Computed values

Compound, Space group, Case, experiment, Theory, Remark, Result
tetragonal AgO₄I, I4̄2m, -1% biaxial strain in the (001) plane, -, vdW-DF, without LO-TO splitting, highest zone-center phonon frequency 649 cm-1
hexagonal Cs₃IBr₂, P6̄m2, -, -, r²SCAN, -, calculated smallest direct gap 4.271 eV
tetragonal Pd₃Bi₂AlI₂, I4̄m2, -, -, GGA-PBE, -, density of states within about 0.2 eV of the Fermi level 0.379 states/eV per atom
Ba2SrNb3O9, P-3m1, -, -, MACE-MPA-0 (machine-learned potential), -, lowest optical phonon at the zone centre (negative if imaginary) 45.68 cm⁻¹
rhombohedral Ru₄GeSi₃, R3, +1.5% uniaxial strain along [0001], -, GGA-PBEsol, -, "energy relative to the unstrained cell 2.985 meV/atom; uniaxial stress, positive in tension 4.878 GPa"
tetragonal Sn₂TiSiO₈, I4̄m2, -, -, PBE+U, -, volume 12 Å³/atom
orthorhombic FeCo₃, Cmmm, +0.75% uniaxial strain along [001], -, GGA-PBEsol, -, volume 11 Å³/atom
hexagonal nickel(II) selenide, -, -, NiSe (phase not stated): formation enthalpy -74.9 kJ/mol (298 K), r²SCAN, doubtful: it includes the strain energy of another functional's geometry, formation energy -0.3 eV/atom
tetragonal tantalum monophosphide, I4₁md, -, -, CHGNet 0.3.0 (machine-learned potential), -, volume 16 Å³/atom
monoclinic Hf₃ZrSe₅Te₃, Pm, -, -, PET-MAD-S 1.6+D3(BJ) (machine-learned potential), -, volume 27 Å³/atom
cubic Pb₂SnTiO₆, Fm3̄m, at 4.5 GPa, -, SevenNet-0+D3(BJ) (machine-learned potential), -, volume 13 Å³/atom
rhombohedral Li₂GeMoO₆, R3̄, at 4 GPa, -, r²SCAN, -, lattice constant a 4.968 Å; lattice constant c 13.00 Å; density 4.991 g/cm³; mean distance to the nearest neighbour 1.891 Å; shortest distance from Mo to its first shell of neighbours 1.904 Å; longest distance from Mo to its first shell of neighbours 1.904 Å